| compound | symmetry | system | functional | result |
|---|---|---|---|---|
| Y3Mg2TiS8 | R-3m, rhombohedral | - | DFT (r2SCAN) | mean electron effective mass 1.00 electron masses |
| AgSnAsS4 | Imma, orthorhombic | - | DFT (r2SCAN) | volume 22.2 Å³ per atom |
| NiGa2MoO6 | C2/c, monoclinic | - | r2SCAN+U | nearest neighbours (Ga–O) 1.82 Å; nearest neighbours (Mo–O) 1.98 Å; nearest neighbours (Ni–O) 2.07 Å |
| NbIrZn2 | F-43m, cubic | 193Ir Mössbauer spectrum | DFT (r2SCAN) | isomer shift against Ir metal (Ir) 1.04 mm/s; quadrupole splitting (Ir) 0.00 mm/s |